DFT results

RPBE on r²SCAN geometries predicts that a Co-on-Ni substitution in orthorhombic Ni2Si [Pnma] (most stable of the symmetry-inequivalent sites) (remark: not checked against measurements) has a solution energy (against bulk Co and bulk Ni) of 0.07 eV.
optB86b-vdW on r²SCAN geometries gives a Pd-on-Ni substitution in trigonal Al3Ni2 [P-3m1] (Δμi ≤ 0 and vacancy E_f ≥ 0 as the only bounds on the rich limits, no limits from other compounds) (remark: not checked against measurements) a solution energy (Ni-rich, Pd from bulk Pd) of -0.17 eV and a solution energy (Al-rich, Pd from bulk Pd) of -1.71 eV.
RPBE on r²SCAN geometries predicts that Co on Ni's site in Ni3Si [Pm-3m] (remark: not checked against measurements) has a solution energy (against bulk Co and bulk Ni) of 0.37 eV.
r2SCAN gives a Pd-on-Si substitution in orthorhombic IrSi [Pnma] (remark: not checked against measurements) a solution energy (against bulk Pd and bulk Si) of 3.06 eV.
PBEsol on r²SCAN geometries gives an extra Ge atom in amorphous Ta4N (relaxed from the largest voids, mean over sites) (remark: not checked against measurements; a learned potential made the glass) a solution energy (against bulk Ge) of -1.18 eV.
RPBE on rescaled r²SCAN geometries gives a F interstitial in cubic NbC [Fm-3m] (ground-state site, F source: HF, by-product: H2) (remark: not checked against measurements; the defect's cell may have distorted, which slightly raises its energy) a solution energy (without zero-point energy) of 4.46 eV and a solution energy (with zero-point energy from r2SCAN) of 4.40 eV.
r2SCAN predicts that Zr on Pd's site in Pd2Si [P-62m] (the lowest of the inequivalent sites) (remark: not checked against measurements; the whole cell distorts, so it may depend on the cell's size) has a solution energy (against bulk Zr and bulk Pd) of -0.31 eV.
PBEsol on r²SCAN geometries gives a K-on-Si substitution in orthorhombic TiSi2 [Fddd] (remark: not checked against measurements) a solution energy (against bulk K and bulk Si) of 5.69 eV.
r2SCAN predicts that a Ni interstitial in hexagonal MoC [P-6m2] (remark: not checked against measurements) has a solution energy (against bulk Ni) of 5.00 eV.
r2SCAN gives an Au-on-Nb substitution in hexagonal NbSi2 [P6222] (remark: not checked against measurements) a solution energy (against bulk Au and bulk Nb) of 3.82 eV.
r²SCAN on r²SCAN+rVV10 geometries gives one H2O molecule in TiSi2O6 in the amorphous state (lowest-energy site in one cell, centered 2.46 Å from the nearest atom of the pristine glass, shortest contact H–O 2.10 Å) (remark: not checked against measurements; a learned potential made the glass; bonds of the glass change) a solution energy (from the free gas, negative if bound) of -0.87 eV.
PBEsol on r²SCAN geometries gives Au interstitial in a-InGaZnO4 (total charge +3, EF halfway between the band edges, sample mean over cells with the metal at each cell's lowest-energy site) (remark: not checked against measurements; a learned potential made the glass) a solution energy (against bulk Au) of 0.97 eV and a solution energy (against a free Au atom) of -2.76 eV.
r²SCAN on r²SCAN+rVV10 geometries gives one H2 molecule in Ta3N5 in the amorphous state (lowest-energy site in one cell, centered 2.58 Å from the nearest atom of the pristine glass, shortest contact H–N 2.45 Å) (remark: not checked against measurements; a learned potential made the glass; for the intact gas, which may also react with the glass) a solution energy (from the free gas, negative if bound) of 0.27 eV.
r²SCAN+rVV10 predicts that one N2 molecule in amorphous As2Se3 (at one cell's lowest site, centred 2.93 Å from the nearest atom of the undisturbed glass, closest contact N to Se 3.33 Å) (remark: not checked against measurements; a learned potential made the glass) has a solution energy (from the free gas, negative if bound) of -0.16 eV and a zero-point correction to the solution energy of 0.02 eV.
r²SCAN on r²SCAN+rVV10 geometries gives one H2 molecule in GeSe in the amorphous state (lowest-energy site in one cell, centered 2.78 Å from the nearest atom of the pristine glass, shortest contact H–Se 2.73 Å) (remark: not checked against measurements; a learned potential made the glass) a solution energy (from the free gas, negative if bound) of 0.12 eV.
RPBE on r²SCAN geometries predicts that interstitial Sb in Ta2AlC [P63/mmc] (remark: not checked against measurements; it pushes an atom of Al off its site) has a solution energy (against bulk Sb) of 3.25 eV.